DFT results

Q: What does HSE06 ΔSCF on r2SCAN+rVV10 geometries give for an F atom (bonded to Si of the surface; one of 3 alike) of reacted SF4 (split into FS (on Si) and 3 × F (on Si)) on bare Si(100), with buckled dimers (p(2×2)) (coverage 0.85 per nm²) (remark: not checked against measurements; other products may be lower)?
A: The F 1s core-electron binding energy (CEBE) shift referenced to the mean CEBE of the inequivalent F atoms attached to S in an isolated SF4 molecule is -3.66 eV.

Q: What does HSE06 ΔSCF on r2SCAN+rVV10 geometries give for an F atom (bonded to Si of the surface; accepting an H bond from N) of reacted MoF6 (split into F5H2MoN (with NH2 from the slab, with no bond to the surface) and F (on Si)) on β-Si3N4(0001) with 6.0 NH2 and 6.0 NH per nm² (coverage 0.67 per nm²) (remark: not checked against measurements; other products may be lower)?
A: The F 1s core-level shift (CLS) from the line of F bound to Mo in gas-phase MoF6 is -3.57 eV.

Task: estimate the PBEsol ΔSCF on r2SCAN+rVV10 geometries result for an F atom (in F5Mo; bonded to Mo, and to Ti of the surface; one of 4 alike) of the adsorbed product of the step MoF6 → MoF5* + F* on TiN(100) (clean surface) (surface coverage 0.86 nm⁻²) (remark: not checked against measurements; the program warned about the relaxation's electronic state; may be in another magnetic state; the product may have lower forms).
Answer: F 1s BE shift (after adding the work function of the surface without adsorbates, reference: F attached to Mo in MoF6 vapor) -5.69 eV

Task: estimate the r2SCAN ΔSCF on r2SCAN+rVV10 geometries result for an F atom (in C4F5; bonded to C, and to Ru of the surface) of reacted hexafluorobutadiene (split into F (on Ru) and C4F5 (on O and Ru)) on Ru(0001) surface with a 1/4 ML p(2×2) oxygen adlayer in hcp hollow sites (surface coverage 0.99 nm⁻²) (remark: not checked against measurements; other products may be lower).
Answer: core-level shift (CLS) of F 1s, after addition of the surface's pre-adsorption work function, with respect to F bonded to C and 1.31 Å from its heavy neighbour in the free C4F6 molecule -4.17 eV, initial-state part of the F 1s shift (relative to F bonded to C in gaseous C4F6, 1.31 Å from its heavy neighbour, after adding the adsorbate-free surface's work function) -0.82 eV and final-state (screening) part of the F 1s shift (relative to F bonded to C in gaseous C4F6, 1.31 Å from its heavy neighbour, after adding the adsorbate-free surface's work function) -3.35 eV